Formula  Space group  Method  Compression modulus [GPa]
MgNiMnF6  P-421m  r2SCAN+U  107
Pb2Ta2O7 (lead pyrotantalate)  Cmc21  DFT-r2SCAN  104
IrGaGe  P4mm  DFT-PBEsol  146
Nb5V4O12  Pm  r2SCAN+U  142